First-principles data

compound, symmetry, case, functional, mean density of states in a window of roughly ±0.4 eV centred on E_F [states/eV per atom]
Li4Ga4Al2SnGe, Cm, -, DFT-PBE, 0.274
hexagonal NbP, P-6m2, "Cr_Nb, 25% Cr doping, +1.5% biaxial strain in the (0001) plane", DFT-PBE, 0.442